DFT results

According to r²SCAN+rVV10, a freestanding rutile-type SnO₂ (P42/mnm) nanosheet with (110) faces and a thickness of 4 cation layers (2×1 cell, with 2 HF taken up on each face per 43 Å² cell) (remark: not checked against measurements) has a tensile (+) or compressive (−) surface stress along the cell's 6.40 Å axis of 0.36 N/m, a diagonal component of the surface stress tensor perpendicular to the 6.40 Å lattice vector (tension taken as positive) of 1.77 N/m and a shear surface stress abs(f12) (axis 1 along the 6.40 Å lattice vector) of 0.00 N/m.